Simulation summary

Calculations on the manganese–silicon complex (Mn_Ga–Si_Ga) in wurtzite gallium mononitride (P63mc, No. 186) (charge +1, spin 2, about Cs symmetry, nucleus: Ga with 4 N at 1.93 to 1.95 Å, 3.23 Å from the atom with the most spin, mean of 2 alike) with DD-PBE0 on HSE06 geometries (remark: the isotropic part lacks core polarization) yield a ⁶⁹Ga isotropic hyperfine coupling of 15.0 MHz and an anisotropic part (A∥ − a_iso)/2 of the ⁶⁹Ga hyperfine interaction of 1.07 MHz.